BaIr$_8$P$_4$ (110) (#87) (14.6-Å-thick slab) was studied in HSE06 (remark: doubtful: it includes the strain energy of another functional's geometry), where its surface energy γ equals 1.96 J/m2.
Lu$_2$O$_2$Se (11$\bar{2}$0) (#164) (3.7-Å-thick slab) was studied in PBEsol, where its surface energy γ equals 1.09 J/m2.
CoGa$_2$ (100) (#139) (5.9-Å-thick slab) was studied in r2SCAN+rVV10, where its surface energy γ equals 1.62 J/m2.
The (001) surface of MgIn2 (C2/c) (13.7 Å film) was studied in r2SCAN+D3(BJ) (remark: doubtful: it includes the strain energy of another functional's geometry), where its surface energy γ equals 0.78 J/m2.
RbCuCl$_3$ (100) (#139) (10.2-Å-thick slab) was studied in PBEsol, where its surface energy γ equals 0.19 J/m2.
ZrNb$_2$N (100) (#129) (6.6-Å-thick slab) was studied in HSE06 (remark: doubtful: it includes the strain energy of another functional's geometry), where its surface energy γ equals 2.53 J/m2.
Within r2SCAN+SOC, Cs$_2$BaSn$_2$S$_4$ (010) (#12) (4.1-Å-thick slab) (remark: doubtful: it includes the strain energy of another functional's geometry) is found to have a surface energy γ of 0.23 J/m2.
Within BEEF-vdW, Hg$_2$Zn$_3$Se$_2$Te$_3$ (11$\bar{2}$0) (#160) (8.6-Å-thick slab) (remark: doubtful: it includes the strain energy of another functional's geometry) is found to have a surface energy γ of 0.22 J/m2.
ZnSnAsSb (010) (#9) (8.6-Å-thick slab) was studied in HSE06, where its surface energy γ equals 0.53 J/m2.
Within r2SCAN+SOC, the (001) surface of Sc4BBi2 (I4/mmm) (22.4 Å film) is found to have a surface energy γ of 0.53 J/m2.
Within PET-OMat-S (machine-learned potential), double perovskite Ca$_2$FeReO$_6$ (010) (5.5-Å-thick slab) is found to have a surface energy γ of 0.75 J/m2.
Ge$_5$S$_2$SeTe$_2$ (010) (#8) (5.9-Å-thick slab) was studied in MS-PBEl (remark: doubtful: it includes the strain energy of another functional's geometry), where its surface energy γ equals 0.24 J/m2.